Computed values

* In4BNP4 [R3m], on the lattice of Ga4BNP4: r2SCAN nearest-neighbor distance averaged over all atoms 2.123 angstrom, average distance from the In site to the atoms in its nearest-neighbour shell 2.256 angstrom
* Ag2Ca3Zn [Cmmm, no. 65]: LDA ΔHf -0.28 eV/atom
* C2TaZr [R-3m, no. 166]: LDA average volume per atom 11.5 Å³ per atom
* CMo3N3Ru [Pm, no. 6]: SevenNet-0 (machine-learned potential) lowest optical phonon frequency at Γ (imaginary shown as negative) 61.16 1/cm